[LAK on r²SCAN geometries] amorphous InGaZnO4 quenched at 270 K/ps, H atom (neighbours Zn at 1.63 Å (which has 3 O), Zn at 1.68 Å (4 O); nearest O at 2.56 and 2.79 Å) at an O vacancy holding one H (charge 0; as H on metal; the missing O was bonded to 2 In and 2 Zn; nearest metals Zn at 1.7 Å, Zn at 1.8 Å, Ga at 2.7 Å, In at 2.7 Å and Ga at 3.3 Å) (remark: a learned potential made the glass; it may ionize in a larger cell; this form is never the stable one in HSE06): s-orbital spin population in the atom's PAW sphere = 0.002 electrons
[r²SCAN] amorphous In-Ga-Zn-O (In:Ga:Zn = 2:3:1), O atom (neighbours Zn at 1.87 Å (which has 3 O), In at 2.15 Å (5 O), In at 2.20 Å (6 O); 2.97 Å from the defect) at an O vacancy with one H 3.0 Å away (charge 0; as H on metal; the missing O was bonded to 2 Ga and 1 Zn; the metals nearest to the vacant site are Zn at 2.1 Å, In at 2.1 Å, In at 2.5 Å, Ga at 3.2 Å and Ga at 3.6 Å) (remark: a learned potential made the glass; this form is never the stable one in HSE06): s-orbital spin population in the atom's PAW sphere = 0.010 electrons, p-electron spin moment of the atom within its PAW sphere = 0.092 electrons